First-principles data

ωB97M-V//r2SCAN+rVV10 with a CCSD(T) cluster correction predicts that the etch step (*N)2Si(OH)2 + H2O(g) + NH3(g) → (*N)Si(OH)3 + *NH + NH3(g) (H2O breaking the Si-N back bond, with NH3 as the proton's relay; once the site has reacted with 1 H2O; the site also has a dative bond to *NH2) on β-Si3N4(0001) with surface densities of 6.0 NH2/nm² and 6.0 NH/nm² (1.50 nm² surface cell) (remark: not checked against measurements; other bonds change too) has an E_rxn, isolated reactants to isolated products of -1.56 eV, an energy of the adsorbed product state with respect to the separated reactants of -1.92 eV and an energy of the desorbed gaseous product relative to its adsorbed state of 0.36 eV.
HSE06 (partly with r2SCAN force constants) + T-matrix and Boltzmann transport predicts that the point defect Ce_Zn in zinc monoxide (charge state +2, free-carrier scattering neglected, defect concentration 1 × 10²⁰ cm⁻³, directionally averaged) (remark: the same calculation in r2SCAN missed its lab check on dopants that give free carriers) has a κ_lat at 300 K with the defects modeled as pure mass disorder of 40.7 W/m-K.